DFT results

crystal	case	theory	shortest nonbonded distance from adsorbate Cl to surface B [Å]	largest change in Ti-Cl bond length on adsorption [Å]
TiCl4 adsorption on isolated single-layer h-BN without a substrate	molecular adsorption, coverage 0.74 nm⁻²	r2SCAN+rVV10	3.43	0.002